crystal	system	functional	remark	result
carbon on oxygen's site with extra fluorine near the interface of amorphous SiO2 on amorphous InGaZnO4, model 2	1.9 Å deep in a-InGaZnO4, measured from interface 1	TASK	one site in one model; a metastable level in HSE06; the glass itself may hold the carrier; includes a wider rearrangement of the stack; its depth differs with its charge; the same calculation in HSE06 missed its lab check	(+3/+2) charge transition level above the a-InGaZnO4 VBM 2.40 eV
N on O's site with added H near the interface of amorphous Al2O3 on amorphous InGaZnO4	2.7 Å into the amorphous Al2O3 from interface 1	HISS	one site in one model; a metastable level in HSE06; the passivant doesn't stay bonded at the defect; includes a wider rearrangement of the stack; an unsure charge correction; its depth differs with its charge; the same calculation in HSE06 missed its lab check	(+5/+4) charge transition level above the a-InGaZnO4 VBM 3.13 eV; (+4/+3) charge transition level above the a-InGaZnO4 VBM 2.42 eV
C on O's site with added H near the interface of amorphous HfO2 on amorphous InGaZnO4	0.9 Å into the amorphous InGaZnO4 from interface 1	HSE06	one site in one model; one charge is only metastable; the glass itself may hold the carrier; includes a wider rearrangement of the stack; this method missed its lab check	(+2/+1) charge transition level above the a-InGaZnO4 VBM 2.78 eV; (0/-1) charge transition level above the a-InGaZnO4 VBM 2.69 eV